Simulation summary

O-site C complexed with added H near the boundary between amorphous Al₂O₃ and the (001) face of bixbyite In₂O₃, in bixbyite In₂O₃, 2.5 Å from interface 1
functional: HISS
remark: one site in one model; the passivant doesn't stay bonded at the defect; includes a wider rearrangement of the stack; an unsure charge correction; its depth differs with its charge; the same calculation in HSE06 missed its lab check
+7/+3 ionization level above the VBM of bixbyite In₂O₃: 3.02 eV